{"formula": "gaseous InH2Et", "case": "name: ethyldihydridoindium", "xc": "PBE0-D3(BJ)//ωB97X-D3(BJ)", "remark": "not checked against measurements", "vertical ionization potential [eV]": 9.08, "IE_ad [eV]": 8.06, "E(neutral) − E(anion) with both at the neutral equilibrium geometry [eV]": 0.19, "adiabatic electron affinity (EA_a) [eV]": 0.47, "vertical detachment energy of the anion [eV]": 1.10}
{"formula": "Ru", "sg": "P63/mmc", "case": "under a constant hydrostatic pressure of 4 GPa, in shear on (0001) along [1-100], other stresses relaxed, stress and strain counted from the hydrostatic state", "xc": "PBEsol", "remark": "not checked against measurements", "ideal shear strength (first maximum of the true stress) [GPa]": 19.2, "γ_eng at τ_peak [%]": 12.2}
{"formula": "TiO2 glass", "case": "reaction Ti-O + HF → Ti-F + H-O of one molecule with one Ti-O bond, lowest of all such bonds tested", "xc": "r2SCAN+rVV10", "remark": "this method missed its lab check on reaction energies; a learned potential made the glass; the search is unsure in glasses with a metal; the attacked bond doesn't fully break", "ΔrE relative to the infinitely separated molecule and glass, negative if exoergic [eV]": -1.33}
{"formula": "surface reaction CH3C(C)CH3(ads) + O(ads) → CH3C(C)CH2(ads) + OH(ads) on W(110)", "xc": "rev-vdW-DF2", "remark": "this method missed its lab check", "ΔE‡ from the separately adsorbed reactants [eV]": 1.29}
{"formula": "a free-standing (101) film of 12 cation layers cut from monoclinic (P21/c) ZrO2", "case": "bare", "xc": "r2SCAN+rVV10", "remark": "not checked against measurements", "effective coordination number (ECN) in cation layer 1 from the surface, top and bottom averaged": 4.8, "effective coordination number (ECN) in cation layer 2 from the surface, top and bottom averaged": 5.9, "effective coordination number (ECN) in cation layer 3 from the surface, top and bottom averaged": 6.7, "effective coordination number (ECN) in cation layer 4 from the surface, top and bottom averaged": 6.6, "effective coordination number (ECN) in cation layer 5 from the surface, top and bottom averaged": 6.7, "effective coordination number (ECN) in cation layer 6 from the surface, top and bottom averaged": 6.7}
{"formula": "amorphous indium gallium zinc oxide with an atomic ratio of In:Ga:Zn = 10:1:1", "case": "O atom (bonded to 3 In and 1 Zn; 3.58 Å from the defect) at interstitial H (charge -1; as a hydroxyl; nearest metals In at 2.6 Å, In at 2.7 Å, In at 2.7 Å, In at 2.8 Å and In at 2.9 Å)", "xc": "LAK on r2SCAN geometries", "remark": "such values missed their lab check; a learned potential made the glass; it may ionize in a larger cell; metals trap two of the electrons, and in HSE06 such forms are almost never as stable as charge +1", "¹⁷O QCC (C_Q) [MHz]": -2.72}
{"formula": "gaseous PbOF", "case": "name: fluorooxolead", "xc": "binary-encounter-Bethe (BEB) theory on Hartree-Fock orbitals with an ωB97M-V threshold", "remark": "not checked against measurements; too low, as an outer core shell is left out", "electron-impact total ionization cross section (TICS) at 100 eV [Å²]": 5.61, "electron-impact total ionization cross section (TICS) at 200 eV [Å²]": 4.76, "electron-impact total ionization cross section (TICS) at 500 eV [Å²]": 2.95, "electron-impact total ionization cross section (TICS) at 1000 eV [Å²]": 1.83}
{"formula": "amorphous InGaZnO4 (cooled at 270 K/ps)", "case": "O atom (bonded to 3 In at 2.07 to 2.14 Å), defect-free, quenched sample 2", "xc": "r2SCAN with semicore states", "remark": "such values missed their lab check; a learned potential made the glass", "¹⁷O QCC (C_Q) [MHz]": 5.45}
{"formula": "aluminum at the coincidence-lattice interface of rhodium (111) with the (0001) face of β-phase Si3N4", "case": "solute on an Rh site, 0.8 Å from the interface, 1.56 nm²/solute, 25:3 matched surface cells, rotated 30°, Si3N4 strained by 2%/2%", "xc": "r2SCAN", "remark": "not checked against measurements; an idealized interface, with no sites tried inside the Si3N4", "impurity segregation energy with respect to the substitutional position in bulk Rh (negative = attractive) [eV]": -0.28}
{"formula": "one Zr atom on free-standing graphene with a six-atom hole (one ring)", "case": "where it lands", "xc": "r2SCAN+rVV10", "QTAIM charge of Zr [e]": 2.10, "Hirshfeld magnetic moment of Zr [μ_B]": 0.00, "net spin magnetization [μ_B]": 0, "minimum Zr–C distance [Å]": 2.27}
{"formula": "fcc-Ir0.5Pt0.5 random alloy", "xc": "r2SCAN", "mean QTAIM (Bader) charge of Pt [e]": -0.09, "mean QTAIM (Bader) charge of Ir [e]": 0.09}
{"formula": "amorphous indium gallium zinc oxide with an atomic ratio of In:Ga:Zn = 1:3:2", "case": "O vacancy holding one H (charge 0; as H on metal; the missing O was bonded to 2 Ga and 1 Zn; nearest metals Ga at 1.7 Å, Zn at 1.9 Å, Ga at 1.9 Å, Ga at 2.9 Å and Zn at 3.5 Å)", "xc": "LAK on r2SCAN geometries", "remark": "not checked against measurements; a learned potential made the glass; this form is never the stable one in HSE06", "standard deviation σ of the entire In, Ga and H hyperfine pattern in ESR [mT]": 95.5, "rms width of the whole ESR spectrum from In, Ga and H hyperfine coupling with the dominant nucleus omitted [mT]": 20.8, "unpaired-spin participation ratio relative to the cell size (about 170 atoms)": 0.040}
{"formula": "reaction cyclo[CH2CH2CH2CHCH]* → cyclo[CH2CH2CHCHCH]* + H* on Al-terminated RuAl(100)", "xc": "optB88-vdW//rev-vdW-DF2", "remark": "not checked against measurements", "surface reaction energy ΔE, each adsorbate in its own cell [eV]": 0.22}
{"formula": "aqueous cleavage of the Si-O bond of Si(CH3)-O at a corner of the cage Si4O6, whose other corners bear H (a cluster model of a low-k organosilicate) by H3PO4", "case": "3 additional explicit water molecules, 1 M etchant, associative mechanism", "xc": "PBE0-D3(BJ)/SMD//B3LYP-D4", "remark": "this method missed its lab check; in ωB97M-V/SMD it lies below a neighboring minimum, so is no barrier from that side", "free energy of TS1 (Si–O formation with H transfer) relative to the isolated reactants at 25 °C [kJ mol⁻¹]": 56.5}
{"formula": "near-interfacial V_O defect containing 2 added H atoms, a-SiO2 on a-InGaZnO4", "case": "1.6 Å into the a-SiO2 from interface 1", "xc": "HSE06", "remark": "one site in one model; this method missed its lab check", "17O isotropic hyperfine interaction at the main spin-bearing atom, charge state +1 [MHz]": -33.5}
{"formula": "the aqueous cleavage of the Ge-Ge bond of GeH(GeH3)(OH)-GeH3 (a cluster model of germanium) by HF2⁻", "case": "3 further explicit waters, etchant at 1 mol/L, direct path with no adduct", "xc": "r2SCAN-D4/SMD//B3LYP-D4", "remark": "this method missed its lab check; the change with temperature is unreliable; ωB97M-V's barriers for Ge and SiGe are far above those from measured etch rates", "log10 of the pseudo-first-order Eyring rate constant per bond in s⁻¹ at 80 °C and 1 mol/L etchant": -5.3}
{"formula": "scission of surface-bound Rh(CH2CHCH2)(CO) into surface-bound Rh(CO) and CH2CHCH2 on Rh(111)", "xc": "rev-vdW-DF2", "remark": "this method puts whole depositions too far uphill", "surface reaction energy ΔE, each adsorbate in its own cell [eV]": 0.10}
{"formula": "Si0.5Ge0.5(100)-(2×1), with one H on each dimer atom", "case": "Cl atom (in Cl2HMoO; bonded to Mo; one of 2 alike) of reacted MoO2Cl2 (split into Cl2HMoO (with H from the slab, on Ge) and O (on Si)), coverage 0.82 per nm²", "xc": "r2SCAN ΔSCF on r2SCAN+rVV10 geometries", "remark": "its lab check passed, but had no case like this; one random arrangement of the alloy; other products may be lower; less sure, as electrons probably drifted into a level that the hole pulls down", "Cl 2p3/2 XPS binding energy referred to the vacuum level of the surface before adsorption and calibrated to a single measured peak [eV]": 203.80}
{"formula": "van der Waals bilayer of MoSSe in AbA BcB registry with the S sides of its two S-Mo-Se layers facing each other", "case": "stacking read from the bottom up, capitals denote anions, electrostatically doped in a symmetric double-gate geometry, carrier temperature 300 K, ions clamped", "xc": "r2SCAN+rVV10", "remark": "not checked against measurements; rough if the carriers fill a light pocket", "Fermi level relative to the valence band maximum at a hole density of 3×10¹³ cm⁻² [meV]": -81, "Fermi level relative to the valence band maximum at a hole density of 1×10¹³ cm⁻² [meV]": -15, "Fermi level relative to the valence band maximum at a hole density of 0.3×10¹³ cm⁻² [meV]": 26, "EF − E_CBM at an electron doping of 0.3×10¹³ cm⁻² [meV]": -38, "EF − E_CBM at an electron doping of 1×10¹³ cm⁻² [meV]": -8, "EF − E_CBM at an electron doping of 3×10¹³ cm⁻² [meV]": 22}
{"formula": "Mo((CH3)3CNH)(NH) adsorbed on Mo/N-terminated β-Mo2N(001)", "xc": "RPBE//rev-vdW-DF2", "remark": "the same calculation in rev-vdW-DF2 missed its lab check", "E_form using solid Mo and CH4, NH3 and H2 gases as references [eV]": 3.71}
{"formula": "cubic zinc-blende Al0.83Sc0.17N with 16.7% of the cations substituted by Y", "case": "relaxed lattice parameters and positions (zero stress), one Al32Sc8Y8N48 SQS, no configurational averaging", "xc": "PBEsol", "remark": "not checked against measurements", "ΔE vs. wurtzite (B4) [meV per formula unit]": 102.1}
{"formula": "the reaction cyclo[C(CHCH2)CHCHCHCHCH]* → cyclo[C(CHCH)CHCHCHCHCH]* + H* on Mo(321)", "xc": "r2SCAN+rVV10//rev-vdW-DF2", "remark": "the same calculation in rev-vdW-DF2 missed its lab check", "activation energy from the adsorbed reactant [eV]": 0.88, "transition-state energy relative to the gas-phase reactant [eV]": -3.57}
{"formula": "amorphous SiO2 with 4.1×10¹⁴ OH/cm²", "case": "acetic acid adsorbed, 1.45 nm² surface unit cell", "xc": "r2SCAN+rVV10", "remark": "one patch of a glass that a learned potential made; the slab has a lower form", "d_min(O_molecule–H_surface) [Å]": 1.74, "d_min(H_molecule–O_surface) [Å]": 1.82, "total Bader charge of the adsorbed molecule [e]": 0.03}
{"formula": "gas-phase ligand exchange Si(CH3)3(N(CH3)2) + BH3 → SiH(CH3)3 + BH2N(CH3)2", "xc": "ωB97X-D3(BJ)", "newly formed Si–H bond distance in product 1 [Å]": 1.49, "Mayer bond order of the new Si-H bond in the first product": 0.94, "Hirshfeld atomic charge of silicon in product 1 [e]": 0.36, "length of the newly formed B–N bond in the second product [Å]": 1.39, "BO_Mayer(B–N) of the new bond in product 2": 1.45, "charge on the boron centre in the second product by Hirshfeld partitioning [e]": 0.10}
{"formula": "β-ZrF4(100)", "case": "reaction ZrBr3* + F* + SiBr4(g) → ZrBr4* + SiFBr3(g) at a top Zr atom (originally bonded to 6 F), 1.54 nm² cell", "xc": "RPBE//r2SCAN+rVV10", "remark": "not checked against measurements; a state may be metastable", "ΔE of ligand uptake [eV]": 0.74}
{"formula": "rock-salt MgO", "case": "substitutional technetium on the magnesium site, most stable geometry for each charge state", "xc": "r2SCAN", "remark": "not checked against measurements", "trace of the relaxation volume tensor for q = +1, EF at the VBM [Å^3]": 3.3, "relaxation volume for q = +1, EF at the CBM [Å^3]": 13.1}
{"formula": "amorphous In-Zn oxide (In:Zn = 1:3)", "case": "Zn atom (neighbours O at 1.93, 1.93, 2.00 and 2.00 Å; nearest metal Zn at 2.82 Å; 2.71 Å from the defect) at an O vacancy holding two H (charge +1; as two H on metals; the missing O was bonded to 4 Zn; nearest metals Zn at 1.7 Å, Zn at 2.0 Å, Zn at 2.5 Å, Zn at 3.2 Å and Zn at 3.5 Å)", "xc": "HSE06 on r2SCAN geometries", "remark": "a learned potential made the glass; the structure isn't a minimum in HSE06; this form is never the stable one in HSE06", "atomic s spin population ρs in the PAW sphere [electrons]": -0.002, "on-site p spin magnetisation within the PAW radius [electrons]": -0.003, "on-site d spin population (PAW sphere) [electrons]": 0.003}
{"formula": "Ir(C2H4)(acac) on Ir(211)", "case": "acac: acetylacetonate", "xc": "optB88-vdW//rev-vdW-DF2", "remark": "the same calculation in rev-vdW-DF2 missed its lab check", "E_form using solid Ir and CH4, H2O and H2 gases as references [eV]": 4.44}
{"formula": "amorphous HfO2 with 6.7×10¹⁴ OH/cm²", "case": "reaction O-H* + HfCp(NMe2)3 → O-Hf(C5H5)(NMe2)2* + HNMe2 (HfCp(NMe2)3 = (cyclopentadienyl)tris(dimethylamido)hafnium) at a full inhibitor layer of trimethoxy(propyl)silane (bound by Si(nPr)(OMe)3 + H* → SiC5H13O2* + CH4O; 2.5 per nm²), less one molecule per cell,, 1.19 nm² surface unit cell", "xc": "r2SCAN+rVV10", "remark": "one patch of a glass that a learned potential made", "reacting H···N separation at the transition state [Å]": 1.72, "reacting Hf···O separation at the transition state [Å]": 2.65, "reacting O···H separation at the transition state [Å]": 1.00, "reacting Hf···N separation at the transition state [Å]": 2.14}
{"formula": "amorphous gallium-zinc oxide (1:5 Ga:Zn)", "case": "Zn atom (neighbours O at 1.93, 2.05, 2.12 and 2.13 Å; H at 1.70 Å; nearest metal Zn at 3.04 Å; 1.7 Å from the defect) at interstitial H (charge 0; as H on metal; nearest metals Zn at 1.7 Å, Zn at 1.7 Å, Ga at 2.9 Å, Zn at 3.0 Å and Zn at 3.1 Å)", "xc": "r2SCAN", "remark": "a learned potential made the glass; the structure isn't a minimum in HSE06; the isotropic part lacks core polarization; this form is never the stable one in HSE06", "contact hyperfine coupling to the Zn-67 nucleus [MHz]": -35.7, "smallest-magnitude principal value of the ⁶⁷Zn hyperfine tensor [MHz]": -17.6, "intermediate-magnitude principal value of the ⁶⁷Zn hyperfine tensor [MHz]": -36.4, "largest-magnitude principal value of the ⁶⁷Zn hyperfine tensor [MHz]": -53.1}
{"formula": "TiN", "sg": "Fm-3m", "case": "free-standing 0.49 nm diameter [110] nanowire, 6 atoms per repeat, as Ti3N3, 300 K, current along the wire", "xc": "r2SCAN", "remark": "not checked against measurements; magnetic here, unlike the bulk, perhaps spuriously", "ballistic electrical conductance for a chemical potential shift of -0.2 eV [G₀]": 1.00, "ballistic electrical conductance for a chemical potential shift of -0.1 eV [G₀]": 1.01, "ballistic electrical conductance for a chemical potential shift of +0.1 eV [G₀]": 1.65, "ballistic electrical conductance for a chemical potential shift of +0.2 eV [G₀]": 2.22}
{"formula": "gaseous c-C4F8", "case": "name: octafluorocyclobutane", "xc": "binary-encounter-Bethe (BEB) theory on Hartree-Fock orbitals with an ωB97M-V threshold", "remark": "not checked against measurements; its ionization threshold is unsure", "⟨σ_ion v⟩ for Maxwellian electrons at kT_e = 2 eV [m³/s]": 2.5e-17, "⟨σ_ion v⟩ for Maxwellian electrons at kT_e = 3 eV [m³/s]": 3.5e-16, "⟨σ_ion v⟩ for Maxwellian electrons at kT_e = 5 eV [m³/s]": 4.1e-15, "⟨σ_ion v⟩ for Maxwellian electrons at kT_e = 10 eV [m³/s]": 3.9e-14}